compound; space group; system; method; remark; result
TaMn4Ru; F-43m; +2% (111) biaxial strain; BEEF-vdW; -; volume 13 Å³ per atom
CaPbO3; C2/m; -; r2SCAN+rVV10; -; hole mass (harmonic mean over directions) 2.213 m_e
Mo3B4; Immm; -; r²SCAN; -; lowest optical phonon at the zone centre (negative if imaginary) 86.73 cm⁻¹
FrOsF6; R-3; -; SCAN+rVV10; -; net moment 0.4 μB per atom
Na2TlInBr4; P2/m; -; MACE-MPA-0 (machine-learned potential); -; lowest optical phonon at the zone centre (negative if imaginary) 27.43 cm⁻¹
Ca2CdIBr5; Cm; +2.4% uniaxial strain along [010]; rVV10; -; theoretical band gap 2.3 eV
La2AgC; R-3m; -; MACE-MPA-0 (machine-learned potential); without LO-TO splitting; top optical phonon 268 cm⁻¹
Y4Co4InGa; C2/m; -; GGA-PBEsol; -; "energy of mixing from Y2Co2Ga and Y2Co2In in the Immm structure 4.441 meV/atom; Poisson's ratio (Hill average) 0.329; longitudinal speed of sound in a polycrystal 4.676 km/s; transverse speed of sound in a polycrystal 2.362 km/s; elastic Debye temperature 298.9 K"
CaAuCuSi2; I-4m2; -; HSE06; -; lowest optical phonon at the zone centre (negative if imaginary) 88.78 cm⁻¹
Mg3Ru2Ag; P4/mmm; -; BEEF-vdW; -; net moment 0.3 μB per atom
Cd2Hg2ZnSe5; Imm2; -; MS-PBEl; -; volume 28 Å³ per atom
HgMg3SeTe3; P3m1; -; GGA-PBEsol; without LO-TO splitting; top optical phonon 294 cm⁻¹